sapphire (Al2O3), Zr–Mg complex (Zr_Al–Mg_Al), charge -1, spin 1/2, about C1 symmetry, nucleus: Al with 6 O at 1.78 to 2.00 Å, 3.62 Å from the atom with the most spin | PBEsol on HSE06 geometries (remark: the isotropic part lacks core polarization) | a_iso(²⁷Al): 35.6 MHz | b(²⁷Al) = (A_∥ − A_iso)/2: 1.21 MHz
monoclinic Ga2O3, Zn–F complex (Zn_Ga–F_O), q = 0, sites: O (3 Ga at 1.84–1.94 Å) and Ga (4 O at 1.84–1.87 Å) | r2SCAN (remark: such values missed their lab check, which had only other elements) | Ga 2p binding-energy shift from the defect-free crystal in the initial-state approximation (average of 2 atoms 2.8 Å from the defect center): 0.38 eV | Ga 2p binding-energy shift from the defect-free crystal in the initial-state approximation (average of 2 atoms 3.1 Å from the defect center): -0.19 eV
As on Si's site near the interface of Si4O5N2 on Si(001), 1.6 Å into the amorphous Si4O5N2 from interface 2, at a site bonded to 1 N + 3 O | HSE06 (remark: one site in one model; includes a wider rearrangement of the stack; this method missed its lab check) | optical (vertical) transition level ε_opt(-1→0) above the valence band edge of Si: 0.69 eV | relaxation energy after the vertical transition from charge -1 to 0: 0.42 eV | mass-weighted structural difference between the equilibrium geometries in charge states 0 and -1: 2.7 amu^½ Å
amorphous mixed oxide of indium, gallium and zinc in the atomic proportions 1:2:1, O atom (bonded to 1 In and 2 Ga at 1.83 to 2.17 Å) (the higher in coupling of 2 such), melt-quench model no. 5, without defects | r2SCAN with semicore states (remark: such values missed their lab check; a learned potential made the glass) | oxygen-17 quadrupolar coupling C_Q: 5.55 MHz
Si(001)-2×1 surface without adsorbates, band of the O-H stretch of OH bonded to Ge (one mode per cell) at the reacting site after the step H2O(g) → OH* + H* (at neighbouring atoms of two dimers in one row (bare Ge and bare Ge)), simulation cell of 2.4 nm² | PBEsol (remark: the product may have lower forms) | mean bond length ⟨r⟩ of the stretching bonds: 0.974 Å
MgO (Fm-3m), vacancy–Ga complex (V_Mg–Ga_Mg), charge 0, spin 1/2, about Cs symmetry, nucleus: O with 5 Mg at 2.00 to 2.06 Å, 3.05 Å from the atom with the most spin, mean of 2 alike | r2SCAN on HSE06 geometries (remark: HSE06, which gave the structure, may spread the hole too far; in a test radical the isotropic part was over 25% off the all-electron value) | ¹⁷O A_iso: -6.81 MHz | ¹⁷O anisotropic HFCC A_aniso (A∥ = A_iso + 2A_aniso): -9.31 MHz
gaseous Ru(EtCp)Me(CO)2, name: dicarbonyl(ethylcyclopentadienyl)(methyl)ruthenium | binary-encounter-Bethe (BEB) theory on G0W0 levels//ωB97X-D3(BJ) (remark: not checked against measurements) | electron-impact ionization rate constant (Maxwellian EEDF, T_e = 2 eV): 1.2e-15 m³/s | electron-impact ionization rate constant (Maxwellian EEDF, T_e = 3 eV): 8.1e-15 m³/s | electron-impact ionization rate constant (Maxwellian EEDF, T_e = 5 eV): 4.7e-14 m³/s | electron-impact ionization rate constant (Maxwellian EEDF, T_e = 10 eV): 2.3e-13 m³/s
amorphous indium gallium oxide with an atomic In:Ga ratio of 1:5, O atom (bonded to 1 In and 2 Ga; 2.31 Å from the defect) at an O vacancy (charge +2; the missing O was bonded to 1 In and 2 Ga; nearest metals Ga at 1.7 Å, Ga at 2.3 Å, In at 2.5 Å, Ga at 3.0 Å and Ga at 3.2 Å) | r2SCAN (remark: not checked against measurements; a learned potential made the glass; without the cell's charged background, about 0.2 eV higher per unit of positive charge; with the core hole its sign may differ) | O 1s XPS binding energy shift (initial-state approximation) referenced to the mean of all O sites in the defect-free film: 0.11 eV | initial-state ΔBE(O 1s) vs. the same atom without the defect: 0.29 eV
reaction NH* + O* → OH* + N* on Si-terminated CoSi2(111) precovered with 5.4 SiCl per nm², A = 1.12 nm² | harmonic transition-state theory on RPBE//rev-vdW-DF2 (remark: a lower minimum lies just before the saddle; only an estimate, as no saddle converged) | 200 °C forward rate constant per site at unit coverages, log10(k/s⁻¹): 7.7 | 300 °C forward rate constant per site at unit coverages, log10(k/s⁻¹): 8.9 | 400 °C forward rate constant per site at unit coverages, log10(k/s⁻¹): 9.7
amorphous In-Zn oxide (In:Zn = 1:5), O atom (of a hydroxyl; neighbours Zn at 1.99 Å (which has 4 O), Zn at 2.07 Å (4 O), In at 2.17 Å (5 O); H at 1.022 Å; 1.02 Å from the defect) at interstitial H (charge +1; as a hydroxyl; nearest metals Zn at 2.4 Å, Zn at 2.5 Å, Zn at 2.5 Å, Zn at 2.6 Å and In at 2.7 Å) | LAK on r2SCAN geometries (remark: such values missed their lab check; a learned potential made the glass) | oxygen-17 quadrupolar coupling C_Q: -3.58 MHz | quadrupolar asymmetry parameter η_Q: 0.47
CH3CH2OH* → CH3CH2O* + H* on Ru(0001) precovered with 9.8 CO/nm², A = 1.02 nm² | RPBE//rev-vdW-DF2 (remark: the barrier may be too high, as the path starts above the reactants' lowest state) | reverse barrier referenced to the products adsorbed separately: 1.10 eV | ΔE_TS relative to the clean surface (gas-phase reference for both): 0.59 eV
bare Co(0001), N atom (in C5H16NSi2; bonded to H and 2 Si, and to Co of the surface) of reacted SiMe3(NHSiMe3) (split into C5H16NSi2 (on Co) and CH3 (on Co)), coverage 0.68 per nm² | PBEsol ΔSCF on r2SCAN+rVV10 geometries (remark: its lab check passed, but had no case like this; other products may be lower) | binding energy of the N 1s photoemission line (zero at the Fermi level, calibrated using one measured line): 397.92 eV
substitutional Re on the Hf site in amorphous Hf41Si11N48, arithmetic mean over sites | RPBE on r2SCAN geometries (remark: not checked against measurements; a learned potential made the glass) | substitution energy relative to bulk Re and bulk Hf: 3.76 eV
HfZrO4 (Cmmm), Co on Hf's site, with the pure elements as reservoirs | r2SCAN with HSE06 band edges (remark: not checked against measurements) | defect formation energy with E_F halfway between the VBM and CBM: 8.03 eV | lowest-formation-energy charge state at midgap: -2 e
a free-standing (-111) film of 5 cation layers cut from monoclinic (P21/c) ZrO2, with 6 H2O taken up on each face per 44 Å² cell | r2SCAN+rVV10 (remark: not checked against measurements) | expansion (+) or contraction (−) of the 1–2 cation layer spacing relative to bulk (numbering starts at the outermost layer, both faces averaged): 0.0 %
W (Im-3m), ordered alloy formed by replacing 1 out of every 16 W atoms with Cd, uncharged W15Cd ordered cell, symmetry Pm-3m, pulled along [100] under uniaxial stress | r2SCAN | transverse strain ε_[010] under an applied tensile strain of 1%: -0.3 % | transverse strain ε_[010] under an applied tensile strain of 2.5%: -0.7 % | transverse strain ε_[010] under an applied tensile strain of 5%: -1.4 % | transverse strain ε_[010] under an applied tensile strain of 7.5%: -2.2 % | transverse strain ε_[010] under an applied tensile strain of 10%: -3.1 % | transverse strain ε_[010] under an applied tensile strain of 12.5%: -4.0 %
reaction Al(hfac)* → Al* + hfac* on Al/Cu-terminated θ-CuAl2(101), hfac: hexafluoroacetylacetonate | rev-vdW-DF2 (remark: this method puts whole depositions too far uphill; the surface itself rearranges) | energy change of the surface reaction, each species adsorbed on its own: 0.46 eV
I/Ge(100), coverage 4.7 I nm⁻², adsorbed on the clean p(2×2) buckled-dimer reconstruction, removal of one surface atom as GeI(g), cell area 1.28 nm² | RPBE//r2SCAN+rVV10 (remark: not checked against measurements; an upper bound) | energy of removal at the most favourable site found, using surface ligands where any are needed: 2.91 eV
ordered Ga0.75Al0.25P (P-43m), Ge substitutional on P, ordered structure, atoms exchanged with the bulk elements | HSE06 (remark: not checked against measurements) | defect formation energy with E_F halfway between the VBM and CBM: 1.70 eV | lowest-formation-energy charge state at midgap: -1 e | formation energy at the VBM for charge state +1: 2.20 eV | formation energy at the VBM for charge state 0: 2.36 eV | formation energy at the VBM for charge state -1: 2.84 eV
amorphous Al2O3/amorphous InGa3Zn2O8 heterostructure, O atom (bonded to 3 Al at 1.80 to 2.06 Å; 5.1 Å from the defect's centre; 3.2 Å into the amorphous Al2O3 from the interface) at an O vacancy (charge 0; 1.2 Å into the amorphous Al2O3 from the interface) in a stack | HSE06 ΔSCF (remark: atoms' shifts narrowly missed their lab check; one small model of the interface; includes a wider rearrangement of the stack; atoms move off their sites) | O 1s XPS peak shift toward higher binding energy from the average position inside the amorphous Al2O3 before the defect is introduced: -0.03 eV
gaseous LaPhCl2, name: dichloro(phenyl)lanthanum | binary-encounter-Bethe (BEB) theory on Hartree-Fock orbitals with an ωB97M-V threshold (remark: not checked against measurements) | maximum total electron ionization cross section σ_max: 23.8 Å² | electron energy at the ionization cross section maximum: 70 eV
Ni3Al (Pm-3m), atomic site-swapping disorder, LRO parameter S = 0.00 (S = 1 ordered, S = 0 random), ferromagnetic starting moments, static lattice, direction-averaged | r2SCAN + Kubo-Greenwood on PBEsol geometries (remark: not checked against measurements; any ferromagnetism of this host is weak, and may not be real; this functional tends to overestimate metals' moments) | spin-up residual resistivity (spin parallel to the initial moments): 69 μΩ-cm | residual electrical resistivity of the down-spin subband alone (initial moments taken as spin up): 160 μΩ-cm
amorphous In-Ga oxide (In:Ga = 3:1), In atom (bonded to 5 O; to 6 O without the defect; 3.60 Å from the defect) at an O vacancy holding two H (charge 0; as two H on metals; the missing O was bonded to 4 In; nearest metals In at 2.2 Å, In at 2.2 Å, In at 2.2 Å, In at 2.4 Å and In at 3.7 Å) | LAK on r2SCAN geometries (remark: such values missed their lab check, which had only other elements; a learned potential made the glass; the sign means little, as η is near 1) | nuclear quadrupole interaction constant C_Q(¹¹⁵In): 265 MHz
sublimation Ag2(thd)2(PEt3)2(s) → Ag2(thd)2(PEt3)2(g), molecular solid, P-1, 2 f.u. per primitive cell | rev-vdW-DF2 (remark: this method missed its lab check on differences between like compounds) | Δ_subE_ZPE: -1.7 kJ mol⁻¹
Ir(111) (clean surface), ordered monolayer of the phosphonic acid C8H19O3P (R-PO(OH)2 → RPO3* + H2, R = octyl) | BEEF-vdW on rev-vdW-DF2 geometries (remark: not checked against measurements; a thicker slab probably binds a little more strongly; a small difference, which magnifies errors) | energy change per molecule added on taking the packing density from 3.93 to 4.49 per nm² (negative if energy is released): -0.3 eV | energy change per molecule added on taking the packing density from 4.49 to 5.24 per nm² (negative if energy is released): 0.0 eV
amorphous Al2O3/amorphous InGaZn4O7 heterostructure, O atom (bonded to 1 H at 0.97 Å, 3 Zn at 2.07 to 2.27 Å and 1 In at 2.39 Å; bonded to the added H; 7.0 Å into the amorphous InGaZn4O7 from the interface) at N on O's site with added H (charge +5; spin moment 1 μB; 6.7 Å into the amorphous InGaZn4O7 from the interface) in a stack | PBEsol ΔSCF on HSE06 geometries (remark: atoms' shifts narrowly missed their lab check; one small model of the interface; the mean of any spin-split line; includes a wider rearrangement of the stack; an unsure alignment; atoms move off their sites) | O 1s XPS peak shift toward higher binding energy from the average position inside the amorphous InGaZn4O7 before the defect is introduced: 1.86 eV
amorphous gallium zinc oxide with an atomic Ga:Zn ratio of 1:5, Zn atom (bonded to 3 O; to 4 O without the defect; 2.75 Å from the defect) at an O vacancy (charge 0; the missing O was bonded to 1 Ga and 3 Zn; nearest metals Ga at 1.6 Å, Zn at 1.7 Å, Zn at 2.6 Å, Zn at 2.8 Å and Ga at 3.2 Å) | r2SCAN (remark: such values missed their lab check; a learned potential made the glass) | nuclear quadrupole coupling constant C_Q of ⁶⁷Zn: 58.8 MHz | quadrupolar asymmetry parameter η_Q: 0.33
antiparallel bilayer of GaSe-type InS on ZrSe2 in AbC CbbC stacking, sites labeled bottom to top, uppercase for anions and lowercase for cations, strained to the same lattice parameter | LDA (remark: not checked against measurements) | energy relative to AbC AccA stacking: 72.89 meV per unit cell | interlayer gap Δz between the interfacial atomic planes: 3.503 Å | electrostatic potential offset between vacuum plateaus (top minus bottom): 135.6 mV
Zr–O bond cleavage in Zr(OH)3-OZr(OH)3 (a cluster model of ZrO2) by F⁻ in aqueous solution, 1 M etchant, 3 more waters treated explicitly, bond from the metal to the incoming group forms first | ωB97M-V/SMD//B3LYP-D4 (remark: this method missed its lab check; the change with temperature is unreliable; the metal has fewer neighbors than in many solids, so may react far more easily than its film; the metal may hold too few waters; ωB97M-V's barriers on metals are below measured ones; forms with a further bridge, which can be much lower, were left out) | Gibbs free energy barrier at 80 °C (largest rise from the reactants or any preceding minimum): 55.1 kJ mol⁻¹
clean (010) face of orthorhombic NiSi (Pnma, shortest axis b), C atom (bonded to 3 H and N) of intact adsorbed MeNH2, coverage 0.89 × 10¹⁴ cm⁻² | PBEsol ΔSCF on r2SCAN+rVV10 geometries (remark: not checked against measurements; the thin slab distorts; the surface is metastable, as it has a lower form) | core-level C 1s binding-energy shift (relative to C bonded to 3 H and N in gaseous MeNH2, after adding the adsorbate-free surface's work function): -0.26 eV
(101) face of alpha-cristobalite SiO2 carrying 4.9 hydroxyls per square nanometre as single silanols, C atom (in C3H7Cl3MoO; bonded to 3 H and C; one of 2 alike) of the adsorbed product of the step O-MoCl4* + iPrOH → O-MoCl3(OiPr)* + HCl (earlier: MoCl5 binds at O-H and loses Cl as HCl), coverage 0.61 × 10¹⁴ cm⁻² | r2SCAN ΔSCF on r2SCAN+rVV10 geometries (remark: not checked against measurements; the product may have lower forms) | C 1s core-level shift (CLS) relative to C bonded to 3 H and C in gas-phase iPrOH, averaged over 2 such atoms: -0.19 eV | initial-state part of the C 1s shift (relative to C bonded to 3 H and C in gaseous iPrOH, a mean over 2 such atoms): 0.72 eV | final-state (screening) part of the C 1s shift (relative to C bonded to 3 H and C in gaseous iPrOH, a mean over 2 such atoms): -0.91 eV
orthorhombic Hf0.5Zr0.5O2 between W(001) electrodes with 6.0 more O per nm², O atom (bonded to 1 Si at 1.65 Å, 2 Hf at 2.35 to 2.54 Å and 1 Zr at 2.40 Å; bonded to the added Si; 4.1 Å into the orthorhombic Hf0.5Zr0.5O2 from the electrode's outer plane that the polarization points towards) at Si on Zr's site (3.5 Å into the orthorhombic Hf0.5Zr0.5O2 from the electrode's outer plane that the polarization points towards) in a stack | r2SCAN ΔSCF (remark: atoms' shifts narrowly missed their lab check; one small model of the interface; the stack has a lower, rebuilt form; atoms move off their sites; the shift's zero is unsure by a few tenths of an eV) | O 1s BE shift with respect to the mean pristine orthorhombic Hf0.5Zr0.5O2 line between 3 and 5.5 Å from the metal: 1.69 eV